| Crystal | Symmetry | Case | Functional | Remark | ¹⁷⁷Hf Fermi contact hyperfine interaction [MHz] | ¹⁷⁷Hf dipolar HFC A_dip (A∥ = A_iso + 2A_dip) [MHz] |
|---|---|---|---|---|---|---|
| o-HfO2 | Pca21, No. 29 | fluorine–vacancy complex (F_O–V_O), charge 0, spin 1/2, on the O site with 3 Hf at a mean 2.10 Å and the O site with 4 Hf at a mean 2.18 Å, about C1 symmetry, nucleus: Hf with 5 O at 2.05 to 2.33 Å and 1 F at 2.33 Å, with the most spin | PBEsol on HSE06 geometries | hardly checked against measurements for such a metal; the electron may be partly the host's own; the orbital term is left out, and may be large; the isotropic part lacks core polarization | 0.04 | -4.71 |